DFT results

Calculations on a gain peak (mostly the antisymmetric N-C stretch of CH3 bonded to N) in the infrared difference spectrum (after less before, reacting groups only, field normal to the surface, 20 cm-1 line width) of the step Hf(NMe2)4 → Hf(NMe2)3* + NMe2* on Ru(0001)-(2×2)-O (hcp hollow, 1/4 ML) (supercell cross-section 1.0 nm²) with r2SCAN+rVV10 (remark: such values missed their lab check in r2SCAN+rVV10; the product may have lower forms) yield a harmonic normal-mode frequency of 1154 1/cm.